| Compound | Space group | Functional | Remark | Result |
|---|---|---|---|---|
| Nb3WAl2C2 | P3m1 | rMGGAC | - | average DOS within approximately ±0.2 eV of the Fermi level 0.341 states/eV per atom |
| Ti2ZnN | P63/mmc | MS0 | - | average DOS within approximately ±0.2 eV of the Fermi level 0.494 states/eV per atom |
| TiMoReSe₆ | No. 156 | rVV10 | - | average DOS within approximately ±0.2 eV of the Fermi level 0.495 states/eV per atom; maximum atom-resolved spin moment 0.269 Bohr magnetons |
| Rh₅Fe | No. 123 | r²SCAN+SOC | not the ground state | average DOS within approximately ±0.2 eV of the Fermi level 1.223 states/eV per atom; maximum atom-resolved spin moment 3.073 Bohr magnetons; maximum absolute site-resolved orbital moment m_orb 0.058 Bohr magnetons |